First-principles data

YAg(SO4)2 (R-3) by HSE06 => theoretical minimum vertical gap between the valence and conduction bands 5.81 eV, theoretical band gap in the presence of spin-orbit coupling 5.61 eV, theoretical Eg^dir (with SOC) 5.67 eV
monoclinic MnTlCsBr₄ (P2₁/m) by r2SCAN+U+rVV10 => electron effective mass 1.00 m_e
orthorhombic GaYSr₂S₅ (Cmc2₁) by r²SCAN => formation energy from the elements -2.02 eV per atom
triclinic C₁₂H₁₆O₃ (P1̄) by r2SCAN+rVV10 => average Bader volume of C 9.0 Å3, average Bader volume of H 5.9 Å3, average Bader volume of O 15.9 Å3